Simulation summary

compound; system; theory; remark; log10 of net reaction events per site per second at 150 °C, disregarding competing reactions; log10 of net reaction events per site per second at 250 °C, disregarding competing reactions; log10 of net reaction events per site per second at 350 °C, disregarding competing reactions; log10 of net reaction events per site per second at 450 °C, disregarding competing reactions
methylated a-SiO2 (SiOCH model, 2.8 Si-CH3/nm², 1.4 OH/nm²) after the reaction O-H* + WF6 → O-WF5* + HF; reaction WF5* + H2 → WHF4* + HF, surface cell area 1.45 nm², p = 10 Pa; transition-state theory on optB88-vdW//r2SCAN+rVV10; "not checked against measurements; one patch of a glass that a learned potential made; the slab may have a lower form"; -19.3; -15.2; -12.4; -10.4